DFT results

| Crystal | Case | Theory | Remark | Result |
|---|---|---|---|---|
| gaseous In(OiPr)3 | name: triisopropoxoindium | ωB97M-V//ωB97X-D3(BJ) | - | energy of the optimised cation relative to the vertically ionised molecule -0.83 eV |
| gaseous ZrCl | name: zirconium monochloride | ωB97M-V//ωB97X-D3(BJ) | a ground state's spin is unsure | energy of the optimised cation relative to the vertically ionised molecule -0.12 eV; E(anion//anion) − E(anion//neutral) -0.04 eV |
| gaseous SbH2(OiPr) | name: dihydrido(isopropoxo)antimony | ωB97M-V//ωB97X-D3(BJ) | the ion is at best metastable | energy of the optimised cation relative to the vertically ionised molecule -0.92 eV |
| gaseous AlH(SH) | name: hydrido(sulfanyl)aluminium | ωB97M-V//ωB97X-D3(BJ) | - | energy of the optimised cation relative to the vertically ionised molecule -0.84 eV; E(anion//anion) − E(anion//neutral) -0.40 eV |
| gaseous WFCl3 | name: trichlorofluorotungsten | ωB97M-V//ωB97X-D3(BJ) | - | energy of the optimised cation relative to the vertically ionised molecule -0.36 eV; E(anion//anion) − E(anion//neutral) -1.12 eV |
| gaseous Nb(NtBu)(OH)2 | name: (tert-butylimido)dihydroxoniobium | ωB97M-V//ωB97X-D3(BJ) | - | energy of the optimised cation relative to the vertically ionised molecule -0.42 eV; E(anion//anion) − E(anion//neutral) -0.11 eV |
| gaseous AlH2(SiH3) | name: dihydrido(silyl)aluminium | ωB97M-V//ωB97X-D3(BJ) | - | energy of the optimised cation relative to the vertically ionised molecule -0.86 eV; E(anion//anion) − E(anion//neutral) -0.21 eV |
| gaseous InCp | name: (cyclopentadienyl)indium | ωB97M-V//ωB97X-D3(BJ) | - | energy of the optimised cation relative to the vertically ionised molecule -0.56 eV |
| gaseous IrCp(C2H4)2 | name: (cyclopentadienyl)bis(ethylene)iridium | ωB97M-V//ωB97X-D3(BJ) | - | energy of the optimised cation relative to the vertically ionised molecule -0.63 eV |
| gaseous Si(iPr)F3 | name: trifluoro(isopropyl)silane | ωB97M-V//ωB97X-D3(BJ) | - | energy of the optimised cation relative to the vertically ionised molecule -1.01 eV |
| gaseous ZrMe4 | name: tetramethylzirconium | ωB97M-V//ωB97X-D3(BJ) | - | energy of the optimised cation relative to the vertically ionised molecule -0.80 eV |
| gaseous ReBr4 | name: rhenium tetrabromide | ωB97M-V//ωB97X-D3(BJ) | - | energy of the optimised cation relative to the vertically ionised molecule -0.51 eV; E(anion//anion) − E(anion//neutral) -1.10 eV |
| gaseous GaMe2(NC4H8) | name: dimethyl(pyrrolidino)gallium | ωB97M-V//ωB97X-D3(BJ) | - | energy of the optimised cation relative to the vertically ionised molecule -0.62 eV |
| gaseous Mo(NCMe)2 | name: bis(acetonitrile)molybdenum | ωB97M-V//ωB97X-D3(BJ) | - | energy of the optimised cation relative to the vertically ionised molecule -0.04 eV |
| gaseous RuO4 | name: ruthenium tetroxide | ωB97M-V//ωB97X-D3(BJ) | spin-contaminated | energy of the optimised cation relative to the vertically ionised molecule -0.40 eV |
| gaseous Ir(CO)2(NO) | name: dicarbonyl(nitrosyl)iridium | ωB97M-V//ωB97X-D3(BJ) | - | energy of the optimised cation relative to the vertically ionised molecule -0.63 eV; E(anion//anion) − E(anion//neutral) -0.20 eV |
| gaseous HfCl(OEt) | name: chloro(ethoxo)hafnium | ωB97M-V//ωB97X-D3(BJ) | the spin-orbit correction may lower a closed shell slightly too much | energy of the optimised cation relative to the vertically ionised molecule -0.51 eV; E(anion//anion) − E(anion//neutral) -0.16 eV |
| gaseous Mo(iPr)Cl5 | name: pentachloro(isopropyl)molybdenum | ωB97M-V//ωB97X-D3(BJ) | - | ΔE for cation relaxation from the neutral equilibrium structure to a rearranged structure -3.05 eV; E(anion//anion) − E(anion//neutral) -0.27 eV |
| gaseous CrF3 | name: chromium trifluoride | ωB97M-V//ωB97X-D3(BJ) | - | energy of the optimised cation relative to the vertically ionised molecule -0.31 eV; E(anion//anion) − E(anion//neutral) -1.09 eV |
| gaseous In(MeCp)Me | name: methyl(methylcyclopentadienyl)indium | ωB97M-V//ωB97X-D3(BJ) | - | energy of the optimised cation relative to the vertically ionised molecule -0.92 eV; anion energy change on relaxation from the neutral geometry (with rearrangement) -0.69 eV |
| gaseous Rh(hfac)(CO)2 | name: dicarbonyl(hexafluoroacetylacetonato)rhodium | ωB97M-V//ωB97X-D3(BJ) | - | energy of the optimised cation relative to the vertically ionised molecule -0.32 eV; E(anion//anion) − E(anion//neutral) -0.37 eV |
| gaseous BH2(OMe) | name: methoxyborane | ωB97M-V//ωB97X-D3(BJ) | - | energy of the optimised cation relative to the vertically ionised molecule -0.85 eV |
| gaseous ZnMe(NC4H8) | name: methyl(pyrrolidino)zinc | ωB97M-V//ωB97X-D3(BJ) | - | energy of the optimised cation relative to the vertically ionised molecule -0.38 eV |
| gaseous Pt(CO)4 | name: tetracarbonylplatinum | ωB97M-V//ωB97X-D3(BJ) | - | energy of the optimised cation relative to the vertically ionised molecule -1.05 eV |